compound & space group & case & method & remark & result \\
\hline
(110)-oriented Al1 Mn1 Ni1 Rh1 surface & F-43m, no. 216 & 8.3 Å slab & r²SCAN & - & density of states within about 0.2 eV of the Fermi energy 0.507 states/eV per atom; degree of spin polarisation around EF -7.15 %; highest spin moment of any atom 4.026 μB \\
(010)-oriented Ge1 Ni1 V1 surface & P21/m, no. 11 & 8.1 Å slab & DFT-LDA & doubtful: it includes the strain energy of another functional's geometry & E_surf 2.43 J/m^2 \\